Computed values

[PBEsol] intermetallic La2Ru3CoGa4 (C222), substitutional Cu impurity at the Ru site (Cu_Ru) (site 2 of 3), on 1 of 9 sublattice sites: substitution energy E_sub = -0.21 eV
[r2SCAN+SOC] vanadium gallium carbide (V2GaC) (P6_3/mmc), substitutional Si impurity at the Ga site (Si_Ga), on 1 of 8 sublattice sites: substitution energy E_sub = 0.02 eV